Simulation summary

W2Cr [Cmcm], (001) surface, 8.7 Å film by MS-PBEl => density of states within about 0.2 eV of the Fermi level 0.932 states/eV per atom
SrAuZn3 (100) surface [I4mm, #107], 4.3 Å film by vdW-DF3-opt1 (remark: doubtful) => density of states within about 0.2 eV of the Fermi level 0.412 states/eV per atom
LiO2 [Pa-3], (001) surface, 7.2 Å film by DFT-PBEsol => density of states within about 0.2 eV of the Fermi level 0.979 states/eV per atom
Zr3Ta2AlC2 [P3m1], (11-20) surface, 7.9 Å film by DFT-r2SCAN => density of states within about 0.2 eV of the Fermi level 0.659 states/eV per atom
ScHfRhZn (110) surface [P4mm, #99], 6.9 Å film by optPBE-vdW => density of states within about 0.2 eV of the Fermi level 0.887 states/eV per atom
Pt3Si (110) surface [C2/m, #12], 13.6 Å film by HISS => density of states within about 0.2 eV of the Fermi level 0.335 states/eV per atom
Co2NiSi3, (11-20) slab, about 8 Å thick ({110} on the underlying cubic axes), with Mn for the outermost Co by r²SCAN-L => density of states within about 0.2 eV of the Fermi level 0.639 states/eV per atom
Fe5Sn [P-3m1], (10-10) surface, 7.1 Å film by DFT (LDA) => density of states within about 0.2 eV of the Fermi level 0.949 states/eV per atom, spin polarisation near the Fermi level -41.30 %, largest spin moment on one atom 2.471 μB
TiRuRhIn (110) surface [F-43m, #216], 8.8 Å film by HISS => density of states within about 0.2 eV of the Fermi level 0.326 states/eV per atom
NaCl-type NpSb (001) surface, 18.4 Å film by DFT-r2SCAN => density of states within about 0.2 eV of the Fermi level 1.962 states/eV per atom, spin polarisation near the Fermi level 97.66 %, largest spin moment on one atom 3.804 μB
Ca2Au6Sb, (10-10) slab, about 11 Å thick (on the ordered crystal's own axes), with Pt for the outermost Au by HSE12s => density of states within about 0.2 eV of the Fermi level 0.298 states/eV per atom
Pt2GaSi (001) surface [P21/m, #11], 12.5 Å film by DFT (LDA) => density of states within about 0.2 eV of the Fermi level 0.333 states/eV per atom
CaIrSn, (100) slab, about 11 Å thick (on the ordered crystal's own axes), with Sr for the outermost Ca by WC => density of states within about 0.2 eV of the Fermi level 0.582 states/eV per atom
PtNi2Ga [I-4m2, #119] by optB88-vdW => density of states within about 0.2 eV of the Fermi level 1.256 states/eV per atom, mean Fermi velocity 2.154 10⁵ m/s
MnFe4Ni5 (101) surface [P4/m, #83], 8.9 Å film by BLYP => density of states within about 0.2 eV of the Fermi level 0.891 states/eV per atom, spin polarisation near the Fermi level -64.30 %, largest spin moment on one atom 3.504 μB
Pd2Al, (001) slab, about 15 Å thick, with Ag for the outermost Pd by DFT-r2SCAN (remark: doubtful) => density of states within about 0.2 eV of the Fermi level 0.345 states/eV per atom
Zr2Co2Cu [P4/mbm, #127] by r²SCAN+rVV10 => density of states within about 0.2 eV of the Fermi level 0.982 states/eV per atom
Sc5PSe4 [I4/m], (100) surface, 17.0 Å film by DFT-PBEsol => density of states within about 0.2 eV of the Fermi level 0.583 states/eV per atom
AuBi2Sb (10-10) surface [R-3m, #166], 5.0 Å film by HISS => density of states within about 0.2 eV of the Fermi level 0.168 states/eV per atom
CoNiZnGe (110) surface [F-43m, #216], 4.0 Å film by BEEF-vdW => density of states within about 0.2 eV of the Fermi level 1.037 states/eV per atom, spin polarisation near the Fermi level -21.54 %, largest spin moment on one atom 0.763 μB
BaCu2Al (010) surface [Pmmn, #59], 3.5 Å film by vdW-DF2 (remark: doubtful) => density of states within about 0.2 eV of the Fermi level 0.673 states/eV per atom
LuCuAs2 (100) surface [P4/nmm, #129], 5.7 Å film by vdW-DF => density of states within about 0.2 eV of the Fermi level 0.518 states/eV per atom
IrRh3 (100) surface [I4/mmm, #139], 5.7 Å film by DFT (LDA) => density of states within about 0.2 eV of the Fermi level 1.430 states/eV per atom
Au2Sn2Sb (010) surface [Cmc21, #36], 6.3 Å film by DFT-PBEsol (remark: doubtful) => density of states within about 0.2 eV of the Fermi level 0.511 states/eV per atom